1. tetragonal V₄MoAl (P4/mmm), at 2 GPa: LAK average DOS within approximately ±0.2 eV of the Fermi level 0.765 states/eV per atom
2. orthorhombic W₂RuNi (Pmm2): GGA-PBEsol (remark: doubtful: the average over energy may be far from the value at the Fermi level itself, and can even change the other way) average DOS within approximately ±0.2 eV of the Fermi level 0.894 states/eV per atom
3. CsRbCa2Sb2 (P4mm): r²SCAN static relative permittivity 10.5
4. orthorhombic Cd₂Mg₂S₃Se (Pmm2): r²SCAN cell volume per atom 24.8 A^3/atom